HfO2(-111) (monoclinic, fluorinated surface, 18.3 F/nm²), reaction Hf(C2H5)4* → Hf vacancy + Hf(C2H5)4(g) at a top Hf atom (originally bonded to 6 F; already out on the surface, 6.3 Å from its lattice site), 1.31 nm² cell of a rebuilt version of the surface
functional: rev-vdW-DF2//r2SCAN+rVV10
remark: not checked against measurements; includes a rearrangement of the surface; the surface has many rebuilt forms, and lower ones may exist; the surface is metastable, as it has a lower form
desorption energy of the etch product: 1.51 eV

amorphous AlF3, reaction Al(CO)2* + 3 F* → Al vacancy + AlF3(CO)2(g) at a top Al atom (originally bonded to 5 F), 1.39 nm² cell
functional: rev-vdW-DF2//r2SCAN+rVV10
remark: not checked against measurements; a state may be metastable; one site of one small amorphous model
desorption energy of the etch product: 2.60 eV

HfF4(100) slab with one more HfF4 unit, reaction HfH3* + F* → HfH3F(g) at the added Hf atom (originally bonded to 6 F), 1.52 nm² surface cell
functional: ωB97M-V//r2SCAN+rVV10
remark: not checked against measurements
desorption energy of the etch product: 2.69 eV